Computed values

A surface Al atom (bonded to 4 O; 2.4 Å below the adsorbate-free surface's top heavy atom) beside reacted TiCl4 (split into Cl3Ti (on Al and O) and Cl (on Al)) on clean amorphous Al₂O₃ (areal coverage of 0.90 per square nanometer) was studied in HSE06 ΔSCF on r2SCAN+rVV10 geometries (remark: its lab check passed, but had no case like this; one small patch, and a learned potential made the glass; other products may be lower), where its aluminum 2p3/2 core-electron binding energy shift (ΔCEBE) from the same level in the substrate equals 0.42 eV. Within PBEsol ΔSCF on r2SCAN+rVV10 geometries, an Al atom (in AlClH2N; bonded to N and Cl, and to 2 N of the surface) of the adsorbed product of the step N-AlMeCl* + NH3 → N-AlCl(NH2)* + CH4 (earlier: AlMe2Cl monomer binds at N-H and loses Me as CH4) on AlN(10-10), with one NH2 on each top Al and one H on each top N (coverage 1.08 per nm²) (remark: not checked against measurements; the product may have lower forms) is found to have an Al 2p3/2 binding energy shift relative to Al bonded to 2 C and Cl in gas-phase AlMe2Cl of -2.47 eV.